Simulation summary

compound, symmetry, case, method, remark, isotropic component of the ¹⁷⁷Hf hyperfine tensor [MHz], ¹⁷⁷Hf dipolar HFC A_dip (A∥ = A_iso + 2A_dip) [MHz]
polar orthorhombic hafnium oxide, Pca2_1, "F–F complex (F_O–F_O), charge +1, spin 1/2, on the O site with 3 Hf at a mean 2.10 Å and the O site with 3 Hf at a mean 2.10 Å, about C1 symmetry, nucleus: Hf with 5 O at 2.05 to 2.31 Å and 2 F at 2.17 to 2.31 Å, with the most spin", r²SCAN on HSE06 geometries, "hardly checked against measurements for such a metal; this charge is never the stable one; the electron may be partly the host's own; the orbital term is left out, and may be large; the isotropic part lacks core polarization", -20.2, 6.10